- m-HfO$_{2}$, defect pair of a hydrogen interstitial defect and carbon replacing oxygen ($\mathrm{H_{i}}$–$\mathrm{C_{O}}$): HSE metastable (+/0) charge transition level above the VBM 3.14 eV, metastable (+/0) charge transition level below the CBM 2.54 eV, metastable (0/−) charge transition level above the VBM 2.60 eV, metastable (0/−) charge transition level below the CBM 3.08 eV, metastable (2−/3−) charge transition level above the VBM 3.13 eV, metastable (2−/3−) charge transition level below the CBM 2.55 eV